First-principles data

## IrCo₂ (space group P3̄m1), (0001) biaxial strain, ε_∥ = -0.8%
PBEsol results
DOS within ~0.4 eV of E_F: 1.075 states/eV per atom
DOS spin polarization near E_F: -20.16 %
max. atomic spin moment m_s: 1.641 μ_B

## alpha-MoB₂ (space group P6/mmm)
PBEsol results
DOS within ~0.4 eV of E_F: 0.482 states/eV per atom
orientationally averaged unscreened plasma frequency: 8.283 eV
Drude ħω_p (ab-plane component): 7.920 eV
Drude plasma energy ħω_p along the c axis: 8.965 eV
(ρλ)_avg over directions: 5.178 10⁻¹⁶ Ω m²
ab-plane ρ × λ: 5.555 10⁻¹⁶ Ω m²

## Ta3V3B4 (space group P2/m), neutral B vacancy (site 1 of 2), 30-atom cell
r2SCAN results
DOS within ~0.4 eV of E_F: 0.424 states/eV per atom

## Nb3B4 (space group Immm), Cr substituting for Nb (12-fold site), under -2% of biaxial strain in the (001) plane, 6.67% Cr
PBE results
DOS within ~0.4 eV of E_F: 0.330 states/eV per atom
DOS spin polarization near E_F: 8.40 %
total spin moment per cell: 1.602 μ_B
max. atomic spin moment m_s: 1.315 μ_B

## Ac3In (space group P63/mmc), Hf substituting for Ac, 1 in 18
r2SCAN results
DOS within ~0.4 eV of E_F: 1.087 states/eV per atom

## Na₂Au (space group I4/mcm)
PBE results
DOS within ~0.4 eV of E_F: 0.292 states/eV per atom

## CuGaSSe (space group P3m1)
r2SCAN+D3(BJ) results
DOS within ~0.4 eV of E_F: 0.215 states/eV per atom

## Ti₃Nb₂CN₄ (space group Cm), W_{Nb} center (next to 2 C and 4 N), 1/6 substitution
r2SCAN results
DOS within ~0.4 eV of E_F: 0.387 states/eV per atom